Computed values

Zr3Zn5 (Cmcm) was studied in r²SCAN, where its nearest neighbours (Zn–Zn) equals 2.54 Å and its nearest neighbours (Zr–Zn) equals 2.71 Å.
Within r²SCAN+rVV10, C24H40O6 (P-1) is found to have an energy above hull of 116 meV/atom, a cohesive energy of 4.51 eV/atom and a density of 1.22 g/cm³.